Calculated properties

With DSH, we obtain for Cs2SeI4 [I4/mmm] a calculated Eg^dir of 3.738 eV.